[r²SCAN] N in place of O in the a-SiO2 stack between TiN(001) electrodes, with an added 1.7 O/nm², N = 8.6×10¹³ cm⁻², a-SiO2 site coordinated to 2 Si, 9.7 Å from the electrode's outermost plane at interface 1 (remark: one site in one model): length of the N atom's shortest bond, to Si = 1.64 Å